Simulation summary

crystal & space group & method & result \\
\hline
Al8 Cu1 Rh2 & C2/m, #12 & DFT (r2SCAN) & ε$_{2}$^inter(3 eV) 21; ε$_{2}$^inter(5 eV) 8.7 \\
N6 Nb1 Y5 & C2/m, #12 & DFT (r2SCAN) & ε$_{2}$^inter(3 eV) 4.3; ε$_{2}$^inter(5 eV) 4.2 \\
Ag5 As1 & Amm2, #38 & DFT (r2SCAN) & ε$_{2}$^inter(3 eV) 7.2; ε$_{2}$^inter(5 eV) 4.7 \\
Ag3 Mg9 Y1 & C2/m, #12 & DFT (r2SCAN) & ε$_{2}$^inter(3 eV) 9.6; ε$_{2}$^inter(5 eV) 2.3 \\
Mo1 Ni5 Zn4 & P4/mmm, #123 & DFT (r2SCAN) & ε$_{2}$^inter(0.5 eV) 84; ε$_{2}$^inter(0.75 eV) 65; ε$_{2}$^inter(1 eV) 34; ε$_{2}$^inter(1.25 eV) 31; ε$_{2}$^inter(1.5 eV) 24; ε$_{2}$^inter(2 eV) 20 \\
Ag1 Mg11 Y1 & C2/m, #12 & DFT (r2SCAN) & ε$_{2}$^inter(0.5 eV) 116; ε$_{2}$^inter(0.75 eV) 68; ε$_{2}$^inter(1 eV) 45; ε$_{2}$^inter(1.25 eV) 38; ε$_{2}$^inter(1.5 eV) 34; ε$_{2}$^inter(2 eV) 23 \\
La3 P1 Se2 & P-3m1, #164 & r²SCAN+rVV10 & ε$_{2}$^inter(3 eV) 4.0; ε$_{2}$^inter(5 eV) 6.2 \\
Er1 Ni1 Si2 & Cmcm, #63 & DFT (r2SCAN) & ε$_{2}$^inter(0.5 eV) 45; ε$_{2}$^inter(0.75 eV) 24; ε$_{2}$^inter(1 eV) 17; ε$_{2}$^inter(1.25 eV) 15; ε$_{2}$^inter(1.5 eV) 16; ε$_{2}$^inter(2 eV) 17 \\
B1 Co4 Nd1 & P6/mmm, #191 & DFT (r2SCAN) & ε$_{2}$^inter(0.5 eV) 85; ε$_{2}$^inter(0.75 eV) 57; ε$_{2}$^inter(1 eV) 44; ε$_{2}$^inter(1.25 eV) 33; ε$_{2}$^inter(1.5 eV) 31; ε$_{2}$^inter(2 eV) 23 \\
CoBe & Pm-3m & DFT (r2SCAN) & ε$_{2}$^inter(0.5 eV) 22; ε$_{2}$^inter(0.75 eV) 12; ε$_{2}$^inter(1 eV) 9.1; ε$_{2}$^inter(1.25 eV) 9.1; ε$_{2}$^inter(1.5 eV) 11; ε$_{2}$^inter(2 eV) 17 \\
CaFe3Ge2 & P63/mmc & DFT (r2SCAN) & ε$_{2}$^inter(0.5 eV) 62; ε$_{2}$^inter(0.75 eV) 29; ε$_{2}$^inter(1 eV) 23; ε$_{2}$^inter(1.25 eV) 18; ε$_{2}$^inter(1.5 eV) 17; ε$_{2}$^inter(2 eV) 15 \\
Ba2 Sb1 & I4/mmm, #139 & r²SCAN+rVV10 & ε$_{2}$^inter(0.5 eV) 2.7; ε$_{2}$^inter(0.75 eV) 5.8; ε$_{2}$^inter(1 eV) 4.1; ε$_{2}$^inter(1.25 eV) 4.0; ε$_{2}$^inter(1.5 eV) 4.6; ε$_{2}$^inter(2 eV) 7.2 \\
Ru1 Ti2 Zn1 & P4/mmm, #123 & DFT (r2SCAN) & ε$_{2}$^inter(0.5 eV) 15; ε$_{2}$^inter(0.75 eV) 31; ε$_{2}$^inter(1 eV) 41; ε$_{2}$^inter(1.25 eV) 37; ε$_{2}$^inter(1.5 eV) 32; ε$_{2}$^inter(2 eV) 27 \\
Sc4SiSe3 & I4/mmm & DFT (r2SCAN) & ε$_{2}$^inter(3 eV) 9.0; ε$_{2}$^inter(5 eV) 7.1 \\
Pd7 Si4 Zr3 & C2/m, #12 & DFT (r2SCAN) & ε$_{2}$^inter(0.5 eV) 63; ε$_{2}$^inter(0.75 eV) 53; ε$_{2}$^inter(1 eV) 40; ε$_{2}$^inter(1.25 eV) 29; ε$_{2}$^inter(1.5 eV) 25; ε$_{2}$^inter(2 eV) 21 \\
Ba3Al2SnGe & Imm2 & DFT (r2SCAN) & ε$_{2}$^inter(0.5 eV) 4.9; ε$_{2}$^inter(0.75 eV) 8.4; ε$_{2}$^inter(1 eV) 10; ε$_{2}$^inter(1.25 eV) 11; ε$_{2}$^inter(1.5 eV) 12; ε$_{2}$^inter(2 eV) 13 \\